DFT results

At the r2SCAN meta-GGA level, MgSbO3 [R3] shows a ρ<sub>calc</sub> of 5.50 g/cm3, a signed distance to the hull of all other phases (positive above) of 162 meV/atom and a crystal binding energy relative to isolated atoms of 4.52 eV per atom.
At the r2SCAN+rVV10 level, NaCl-type CdTe shows a ρ<sub>calc</sub> of 7.20 g/cm3, a signed distance to the hull of all other phases (positive above) of 125 meV/atom, a crystal binding energy relative to isolated atoms of 2.29 eV per atom and an electronic DOS g(E<sub>F</sub>) of 0.43 per eV per atom. In the lab, CdTe (F-43m) shows a density of 5.854 g/cm³ (single crystal, 293 K) and a cohesive energy of 99 kcal/mol.
According to r2SCAN meta-GGA, Hf<sub>6</sub>CN [P-31c] has a ρ<sub>calc</sub> of 12.86 g/cm3, a signed distance to the hull of all other phases (positive above) of 61 meV/atom, a crystal binding energy relative to isolated atoms of 7.14 eV per atom and an electronic DOS g(E<sub>F</sub>) of 0.68 per eV per atom.
At the r2SCAN+rVV10 level, Sc<sub>3</sub>SiTe<sub>2</sub> [P-3m1] shows a ρ<sub>calc</sub> of 4.88 g/cm3, a signed distance to the hull of all other phases (positive above) of 41 meV/atom, a crystal binding energy relative to isolated atoms of 4.92 eV per atom and an electronic DOS g(E<sub>F</sub>) of 0.39 per eV per atom.
According to r2SCAN meta-GGA, SmAg4Cd2 [I4/mmm] has a ρ<sub>calc</sub> of 9.44 g/cm3, a signed distance to the hull of all other phases (positive above) of -4 meV/atom and an electronic DOS g(E<sub>F</sub>) of 0.50 per eV per atom.
At the r2SCAN meta-GGA level, MnPt7Ge2 [I4/mmm] shows a ρ<sub>calc</sub> of 16.28 g/cm3, a signed distance to the hull of all other phases (positive above) of 3 meV/atom, a crystal binding energy relative to isolated atoms of 5.52 eV per atom and an electronic DOS g(E<sub>F</sub>) of 0.41 per eV per atom.
According to r2SCAN meta-GGA, the titanium tin carbide Ti<sub>3</sub>SnC [Pm-3m] (treated as non-magnetic) has a ρ<sub>calc</sub> of 6.02 g/cm3, a crystal binding energy relative to isolated atoms of 5.63 eV per atom and an electronic DOS g(E<sub>F</sub>) of 0.876 per eV per atom.
At the r2SCAN meta-GGA level, 2H-SiC [P6<sub>3</sub>mc] (treated as non-magnetic) shows a ρ<sub>calc</sub> of 3.22 g/cm3 and a crystal binding energy relative to isolated atoms of 6.43 eV per atom. In experiments on SiC (2H wurtzite, P63mc), the density is 3.2 g/cm³ (single crystal, X-ray density, X-ray diffraction). In experiments on SiC (phase not stated), the cohesive energy is 1230 kJ/mol.
According to r2SCAN meta-GGA, ZrSbH [P-6m2] has a ρ<sub>calc</sub> of 7.22 g/cm3, a signed distance to the hull of all other phases (positive above) of -103 meV/atom, a crystal binding energy relative to isolated atoms of 4.27 eV per atom and an electronic DOS g(E<sub>F</sub>) of 0.00 per eV per atom.
According to r2SCAN meta-GGA, CaAu<sub>2</sub>Al<sub>3</sub> intermetallic [C2/m] has a ρ<sub>calc</sub> of 7.37 g/cm3, a signed distance to the hull of all other phases (positive above) of 22 meV/atom, a crystal binding energy relative to isolated atoms of 3.89 eV per atom and an electronic DOS g(E<sub>F</sub>) of 0.35 per eV per atom.
At the r2SCAN+rVV10 level, Sb<sub>10</sub>Se<sub>3</sub> [R-3m] shows a ρ<sub>calc</sub> of 6.31 g/cm3, a signed distance to the hull of all other phases (positive above) of 18 meV/atom, a crystal binding energy relative to isolated atoms of 2.87 eV per atom and an electronic DOS g(E<sub>F</sub>) of 0.08 per eV per atom.
At the r2SCAN+rVV10 level, Ba<sub>2</sub>PtCu intermetallic [Amm2] shows a ρ<sub>calc</sub> of 7.41 g/cm3, a signed distance to the hull of all other phases (positive above) of 61 meV/atom, a crystal binding energy relative to isolated atoms of 4.12 eV per atom and an electronic DOS g(E<sub>F</sub>) of 0.64 per eV per atom.